First-principles data

interstitial O near the interface of amorphous ZrO2 on amorphous Al2O3 (0.9 Å into the amorphous Al2O3 from interface 1, bonded to 2 Al + 1 Zr at charge +2, bonded to 3 Al at charge -2) was studied in TASK (remark: one site in one model; a metastable level in HSE06; the defect moves or rebonds away from this site; not converged with the cell's size; the same calculation in HSE06 missed its lab check), where its +2/+1 CTL referenced to the VBM of amorphous ZrO$_2$ equals 0.72 eV and its +1/0 CTL referenced to the VBM of amorphous ZrO$_2$ equals 0.32 eV.